DFT results

Compound  Space group  Case  Functional  Result
trigonal CoFe2  P-3m1  -  G0W0 from PBEsol  τ_e at 2 eV (G₀W₀, PBEsol starting point) 4.3 fs; electron inelastic mean free path at 2 eV (G0W0 on top of PBEsol) 1.2 nm; electron inelastic mean free path at 5 eV (G0W0 on top of PBEsol) 1.2 nm; hole lifetime at 2 eV (G0W0 on PBEsol) 5.1 fs; hole λ_inel (2 eV, G₀W₀ on PBEsol) 0.9 nm; PBEsol-based G₀W₀ electron inelastic mean free path ratio (majority over minority spin) at 2 eV 24.5
cubic Sc3SeS3  I4_132  start: PBEsol  G0W0 from PBEsol  τ_e at 2 eV (G₀W₀, PBEsol starting point) 1.5 fs; electron inelastic mean free path at 2 eV (G0W0 on top of PBEsol) 0.2 nm; electron inelastic mean free path at 5 eV (G0W0 on top of PBEsol) 0.8 nm
monoclinic CoFeSi2  P2_1  -  G0W0 from PBEsol  τ_e at 2 eV (G₀W₀, PBEsol starting point) 5.7 fs; electron inelastic mean free path at 2 eV (G0W0 on top of PBEsol) 1.7 nm; electron inelastic mean free path at 5 eV (G0W0 on top of PBEsol) 1.7 nm; hole lifetime at 2 eV (G0W0 on PBEsol) 3.2 fs; hole λ_inel (2 eV, G₀W₀ on PBEsol) 0.5 nm; PBEsol-based G₀W₀ electron inelastic mean free path ratio (majority over minority spin) at 2 eV 2.1
LiHf3N4  Pm-3m  start: PBEsol  G0W0 from PBEsol  τ_e at 2 eV (G₀W₀, PBEsol starting point) 7.5 fs; electron inelastic mean free path at 2 eV (G0W0 on top of PBEsol) 7.6 nm; hole lifetime at 2 eV (G0W0 on PBEsol) 11.0 fs; hole λ_inel (2 eV, G₀W₀ on PBEsol) 4.5 nm; electron inelastic mean free path at 5 eV (G0W0 on top of PBEsol) 1.5 nm
cubic IrCoFe2  Fm-3m  -  G0W0 from PBEsol  τ_e at 2 eV (G₀W₀, PBEsol starting point) 2.1 fs; electron inelastic mean free path at 2 eV (G0W0 on top of PBEsol) 1.5 nm; electron inelastic mean free path at 5 eV (G0W0 on top of PBEsol) 1.1 nm; hole lifetime at 2 eV (G0W0 on PBEsol) 4.4 fs; hole λ_inel (2 eV, G₀W₀ on PBEsol) 0.8 nm; PBEsol-based G₀W₀ electron inelastic mean free path ratio (majority over minority spin) at 2 eV 17.8
cubic Ir2Si  Fm-3m  start: PBEsol  G0W0 from PBEsol  τ_e at 2 eV (G₀W₀, PBEsol starting point) 7.3 fs; electron inelastic mean free path at 2 eV (G0W0 on top of PBEsol) 6.2 nm; hole lifetime at 2 eV (G0W0 on PBEsol) 2.5 fs; hole λ_inel (2 eV, G₀W₀ on PBEsol) 0.9 nm; electron inelastic mean free path at 5 eV (G0W0 on top of PBEsol) 2.4 nm
rhombohedral TaHfC2  R-3m  start: PBEsol  G0W0 from PBEsol  τ_e at 2 eV (G₀W₀, PBEsol starting point) 10.5 fs; electron inelastic mean free path at 2 eV (G0W0 on top of PBEsol) 8.1 nm; hole lifetime at 2 eV (G0W0 on PBEsol) 15.4 fs; hole λ_inel (2 eV, G₀W₀ on PBEsol) 11.2 nm; electron inelastic mean free path at 5 eV (G0W0 on top of PBEsol) 1.8 nm
rhombohedral Rh2Fe3  R-3m  -  G0W0 from PBEsol  τ_e at 2 eV (G₀W₀, PBEsol starting point) 2.2 fs; electron inelastic mean free path at 2 eV (G0W0 on top of PBEsol) 1.0 nm; electron inelastic mean free path at 5 eV (G0W0 on top of PBEsol) 1.2 nm; hole lifetime at 2 eV (G0W0 on PBEsol) 3.6 fs; hole λ_inel (2 eV, G₀W₀ on PBEsol) 0.7 nm; PBEsol-based G₀W₀ electron inelastic mean free path ratio (majority over minority spin) at 2 eV 19.8
tetragonal NiFe3  P4/mmm  -  G0W0 from PBEsol  τ_e at 2 eV (G₀W₀, PBEsol starting point) 2.9 fs; electron inelastic mean free path at 2 eV (G0W0 on top of PBEsol) 1.0 nm; electron inelastic mean free path at 5 eV (G0W0 on top of PBEsol) 1.1 nm; hole lifetime at 2 eV (G0W0 on PBEsol) 2.9 fs; hole λ_inel (2 eV, G₀W₀ on PBEsol) 0.5 nm; PBEsol-based G₀W₀ electron inelastic mean free path ratio (majority over minority spin) at 2 eV 22.9
tetragonal LuB4  P4/mbm  start: PBEsol  G0W0 from PBEsol  τ_e at 2 eV (G₀W₀, PBEsol starting point) 12.8 fs; electron inelastic mean free path at 2 eV (G0W0 on top of PBEsol) 10.5 nm; hole lifetime at 2 eV (G0W0 on PBEsol) 18.0 fs; hole λ_inel (2 eV, G₀W₀ on PBEsol) 5.9 nm; electron inelastic mean free path at 5 eV (G0W0 on top of PBEsol) 1.3 nm
Mn2Si  P-62m  start: PBEsol  G0W0 from PBEsol  τ_e at 2 eV (G₀W₀, PBEsol starting point) 3.1 fs; electron inelastic mean free path at 2 eV (G0W0 on top of PBEsol) 0.4 nm; hole lifetime at 2 eV (G0W0 on PBEsol) 2.5 fs; hole λ_inel (2 eV, G₀W₀ on PBEsol) 0.3 nm; electron inelastic mean free path at 5 eV (G0W0 on top of PBEsol) 0.5 nm; PBEsol-based G₀W₀ electron inelastic mean free path ratio (majority over minority spin) at 2 eV 13.8
tetragonal Co3Mn  I4/mmm  start: PBEsol  G0W0 from PBEsol  τ_e at 2 eV (G₀W₀, PBEsol starting point) 3.4 fs; electron inelastic mean free path at 2 eV (G0W0 on top of PBEsol) 0.9 nm; hole lifetime at 2 eV (G0W0 on PBEsol) 2.8 fs; hole λ_inel (2 eV, G₀W₀ on PBEsol) 0.4 nm; electron inelastic mean free path at 5 eV (G0W0 on top of PBEsol) 1.1 nm; PBEsol-based G₀W₀ electron inelastic mean free path ratio (majority over minority spin) at 2 eV 34.2